Ru2VIn (Fm-3m) by DFT-r2SCAN → density 10.32 g/cm^3, formation energy with respect to competing phases 52 meV per atom, cohesive energy Ec 5.13 eV atom⁻¹, Fermi-level density of states 0.15 per eV per atom
quaternary Heusler MnCoRhSn by DFT-r2SCAN → cell volume per atom 14 A^3/atom
Pb2MnReO6 (I4mm) by r2SCAN+U → calculated band gap 0.2 eV
Mn3Fe2Si3 (P6_3/mcm) by DFT-r2SCAN (remark: not an altermagnet) → maximum spin polarization of the current over all directions 0.00 %, maximum altermagnetic spin splitting 0.00 eV, average altermagnetic spin splitting 0.000 eV